compound; space group; method; ΔH_f [eV atom⁻¹]
ScVO4; C2/c; r2SCAN+rVV10; -3.17
TlV5S10; Cm; r2SCAN; -1.02
La2OTe2; C2/m; r2SCAN; -2.51
Sc5Ru3; P4/mmm; r2SCAN; -0.54
luzonite-type In3GaAs4; P-43m; HSE06+D3; -0.31
Ag2UW2O10; Pnma; r2SCAN; -2.16
Na11Zr24N36; Pmmm; r2SCAN; -1.55
RbZr2S3; P-3m1; r2SCAN; -1.73
RbInGa2F8; Pmmn; r2SCAN+rVV10; -2.83
Cs4NiAs2; R-3m; r2SCAN; -0.44
InGaAl2O6; C2/c; HSE06; -2.38
NiPdSi; P4/nmm; r2SCAN; -0.48